Calculated properties

[harmonic transition-state theory on optB88-vdW//rev-vdW-DF2] reaction Rh(MeCp)(chd)* → Rh(cyclo[CH2CHCHCHCHCH])(MeCp)* + H* on Rh(100), chd: 1,3-cyclohexadiene (remark: the same calculation in rev-vdW-DF2 missed its lab check on barriers; a lower path, on which other bonds change too, may exist): log₁₀ of the surface reaction probability per collision from the gas phase at 300 °C = 0.0
[harmonic transition-state theory on RPBE//rev-vdW-DF2] elementary step Si2H6* → SiH3SiH2* + H* on NbSi2(10-12) (Si termination) with CH3 pre-adsorbed at 7.8 per nm², in-plane cell area 1.53 nm² (remark: the surface itself rearranges; the layer rearranges into a higher form than its reference, and a lower one may exist; may include a further rebuilding of the surface; any barrier to entering the layer is left out; only an estimate, as no saddle converged): log10 of the probability of reaction per impinging gas molecule at 300 °C, provided the layer does not block it = -14.0
[harmonic transition-state theory on r2SCAN+rVV10//rev-vdW-DF2] Si3H8* → SiH3SiH2* + SiH3* on tetragonal WSi2(112) (Si-terminated) with 14.5 Si/nm² preadsorbed, in-plane cell area 1.24 nm² (remark: the same calculation in rev-vdW-DF2 missed its lab check on clean surfaces' barriers; the layer rearranges into a lower form than its reference; the search may have missed a lower arrangement of the layer): log₁₀ of the surface reaction probability per collision from the gas phase at 300 °C = -6.5
[harmonic transition-state theory on r2SCAN+rVV10//rev-vdW-DF2] the reaction HCOOH* → COOH* + H* on Mo(110) precovered with 1.8 CH2CHCHCH2 per nm², 1.12 nm² cell (remark: the same calculation in rev-vdW-DF2 missed its lab check on clean surfaces' barriers; the layer has a lower arrangement that the search missed; the barrier may be too high, as the path starts above the reactants' lowest state; any barrier to entering the layer is left out): log10 of the probability of reaction per impinging gas molecule at 300 °C, provided the layer does not block it = 0.0
[harmonic transition-state theory on rev-vdW-DF2] reaction AlI3* → AlI2* + I* on Al-terminated γ-TiAl(110) precovered with 3.7 CH3CH(CH3)O per nm², in-plane cell area 1.37 nm² (remark: this method missed its lab check on clean surfaces' barriers; the saddle has no imaginary mode on a rigid slab; the layer rearranges into a higher form than its reference, and a lower one may exist; the search may have missed a lower arrangement of the layer; the barrier may be too low, as DFT didn't follow the whole path; any barrier to entering the layer is left out; an earlier saddle may be higher; may be too fast, as any rise to the separated fragments isn't counted): log10 of the probability of reaction per impinging gas molecule at 300 °C, provided the layer does not block it = -1.1
[harmonic transition-state theory on RPBE//rev-vdW-DF2] reaction Co(Me-amd)2* → Co(CH3NC(CH2)NCH3)(Me-amd)* + H* on Si-terminated CoSi2(111) precovered with 5.4 CH3 per nm², 1.49 nm² cell, Me-amd: N,N'-dimethylacetamidinate (remark: the surface itself rearranges; may be too fast, as any rise to the separated fragments isn't counted): log10 of the probability of reaction per impinging gas molecule at 300 °C, provided the layer does not block it = -34.8
[harmonic transition-state theory on r2SCAN+rVV10//rev-vdW-DF2] reaction SiH3N(CH3)2* → N(CH3)2* + SiH3* on Si-terminated MnP-type RhSi(011) (axes b < a < c) precovered with 3.8 PF3 per nm², in-plane cell area 1.58 nm² (remark: the same calculation in rev-vdW-DF2 missed its lab check on clean surfaces' barriers; the barrier may be far too high, as the path may not begin at the reactant's lowest pose; only an estimate, as no saddle converged; may be too fast, as any rise to the separated fragments isn't counted): log10 of the probability of reaction per impinging gas molecule at 300 °C, provided the layer does not block it = -0.3
[harmonic transition-state theory on RPBE//rev-vdW-DF2] the reaction Ru(C2H5)Cp(CO)2* → Ru(CH3CH)Cp(CO)2* + H* on Ru(0001) precovered with 7.5 CO per nm², 1.59 nm² cell (remark: may be too fast, as any rise to the separated fragments isn't counted): log10 of the probability of reaction per impinging gas molecule at 300 °C, provided the layer does not block it = -24.8
[harmonic transition-state theory on optB88-vdW//rev-vdW-DF2] bond scission step IrF6* → IrF5* + F* on the Al/Ir-terminated (110) facet of IrAl at an initial coverage of 7.8 H* per nm², in-plane cell area 1.02 nm² (remark: the same calculation in rev-vdW-DF2 missed its lab check on clean surfaces' barriers; the layer rearranges into a higher form than its reference, and a lower one may exist; may be too fast, as any rise to the separated fragments isn't counted): log10 of the probability of reaction per impinging gas molecule at 300 °C, provided the layer does not block it = 0.0
[harmonic transition-state theory on r2SCAN+rVV10//rev-vdW-DF2] reaction NiCp(NO)* → Ni(cyclo[CCHCHCHCH])(NO)* + H* on Si-terminated NiSi2(111) precovered with 7.8 H per nm², in-plane cell area 1.15 nm² (remark: the same calculation in rev-vdW-DF2 missed its lab check on clean surfaces' barriers; the surface itself rearranges; the layer rearranges into a higher form than its reference, and a lower one may exist; may be too fast, as any rise to the separated fragments isn't counted): log10 of the probability of reaction per impinging gas molecule at 300 °C, provided the layer does not block it = -12.4
[harmonic transition-state theory on optB88-vdW//rev-vdW-DF2] reaction CH4* → CH3* + H* on Si-terminated C54-TiSi2(111) precovered with 10.3 CH3 per nm², in-plane cell area 1.36 nm² (remark: the same calculation in rev-vdW-DF2 missed its lab check on clean surfaces' barriers; the layer has a lower arrangement that the search missed; the barrier may be too high, as the path starts above the reactants' lowest state; the surface itself rearranges; counts from the reactant's rearranged layer; the top may be too high, as its layer is in a higher form than the reactant's; may include a further rebuilding of the surface): log10 of the probability of reaction per impinging gas molecule at 300 °C, provided the layer does not block it = -27.9
[harmonic transition-state theory on RPBE//rev-vdW-DF2] decomposition of surface-bound H2O2 to surface-bound OOH and H on Ir(111) with 7.8 coadsorbed CO per nm², in-plane cell area 1.03 nm² (remark: the layer rearranges into a higher form than its reference, and a lower one may exist; any barrier to entering the layer is left out): log10 of the probability of reaction per impinging gas molecule at 300 °C, provided the layer does not block it = -12.6
[harmonic transition-state theory on rev-vdW-DF2] reaction Ni(tmeda)Cl2* → Ni(tmeda)Cl* + Cl* on Ni/Si-terminated NiSi(111) precovered with 2.6 H per nm², 1.54 nm² cell, tmeda: tetramethylethylenediamine (remark: this method missed its lab check on clean surfaces' barriers; any barrier to entering the layer is left out; may be too fast, as any rise to the separated fragments isn't counted): log10 of the probability of reaction per impinging gas molecule at 300 °C, provided the layer does not block it = 0.0
[harmonic transition-state theory on r2SCAN+rVV10//rev-vdW-DF2] reaction Ru(acac)3* → Ru(acac)2* + acac* on Al-terminated RuAl(100) precovered with 2.5 CH3 per nm², 1.61 nm² cell, acac: acetylacetonate (remark: the same calculation in rev-vdW-DF2 missed its lab check on clean surfaces' barriers; any barrier to entering the layer is left out; DFT didn't follow the whole path; may be too fast, as any rise to the separated fragments isn't counted): log10 of the probability of reaction per impinging gas molecule at 300 °C, provided the layer does not block it = 0.0
[harmonic transition-state theory on RPBE//rev-vdW-DF2] SiH3N(CH3)2* → N(CH3)2* + SiH3* on Ta-precovered, Si-terminated TaSi2(10-12) (17.7 Ta/nm²), in-plane cell area 1.53 nm² (remark: the layer has a lower arrangement that the search missed; may be too fast, as any rise to the separated fragments isn't counted; further bonds break past the saddle): log₁₀ of the surface reaction probability per collision from the gas phase at 300 °C = 0.0
[harmonic transition-state theory on rev-vdW-DF2] reaction Si3H8* → SiH3SiH2SiH2* + H* on Si-terminated tetragonal MoSi2(112) precovered with 9.7 CO per nm², in-plane cell area 1.24 nm² (remark: this method missed its lab check on clean surfaces' barriers; the layer has a lower arrangement that the search missed; the surface itself rearranges; counts from the reactant's rearranged layer; the top may be too high, as its layer is in a higher form than the reactant's; may include a further rebuilding of the surface; any barrier to entering the layer is left out): log10 of the probability of reaction per impinging gas molecule at 300 °C, provided the layer does not block it = -15.7